Computed values

Ta5Ge2C3 [R-3m] by r2SCAN meta-GGA => volume 13.5 Å³ per atom
BaGe3Te4 [Pm] by GW (G0W0 from r2SCAN) => calculated smallest direct gap 1.028 eV, median energy of the optical transitions 3.313 eV
InMgNiPt [F-43m] by PET-OMat-S (machine-learned potential) => volume 16.0 Å³ per atom
Pt4Rh [I4/m] by r2SCAN meta-GGA => calculated band gap 0.00 eV